compound  symmetry  case  functional  remark  calculated widest band gap in the vicinity of the Fermi level [eV]  calculated energy of the lowest unoccupied state relative to the highest occupied state [eV]
trigonal ScIn5N6  P3m1, No. 156  neutral V_In (site 5 of 5), 36-atom cell  r²SCAN0  doubtful  1.077  1.077
rhombohedral VCoSi  R-3m, No. 166  -  r²SCAN0  -  1.427  1.427